Computed values

GGA-PBE run on Sn2Au3Ag3 in R3m, rhombohedral finished: theoretical band-gap energy = 0.00 eV
GGA-PBEsol run on GaIn2ScO6 in R3, rhombohedral, +2.4% (0001) biaxial strain, out-of-plane dimension fixed finished: theoretical E_g^dir = 1.982 eV
PBEsol0 run on CdMnTe2 in R3m, rhombohedral, ferromagnetic order finished: magnetic moment = 1.25 μB/atom
r²SCAN run on CuAu-I-type Ga2SbAs, ε_biax = +2.25% in the (100) plane finished: mean atomic volume = 26.6 Å³/atom